DFT results

r2SCAN gives an O atom (bonded to 1 In and 3 Zn; 2.61 Å from the defect) at an O vacancy holding one H (charge -1; as H on metal; the missing O was bonded to 3 In; nearest metals In at 1.9 Å, In at 2.0 Å, In at 2.2 Å, Zn at 3.0 Å and In at 3.1 Å) in a-InGaZnO4 (remark: such values missed their lab check; a learned potential made the glass; it may ionize in a larger cell; metals trap two of the electrons, and in HSE06 such forms are almost never as stable as charge +1) a ¹⁷O quadrupolar coupling constant C_Q of -1.81 MHz and an electric field gradient asymmetry parameter of 0.40.